cubic perovskite BaNbO3 in Pm-3m / r²SCAN, for the best-conducting or the mean polarisation / energy of the lowest-lying plasmon mode for the most conducting or the mean polarization: 2.12 eV